Within HSE06, orthorhombic Hf2ZrTiO8 in Cmm2 (-1.2% biaxial strain in the (001) plane) is found to have a theoretical smallest direct gap of 4.375 eV, an energy relative to the unstrained cell of 4.190 meV/atom and a mean in-plane stress, positive in tension of -4.715 GPa.
trigonal LiZnSBr in P3m1 was studied in MN12-SX, where its theoretical smallest direct gap equals 3.550 eV.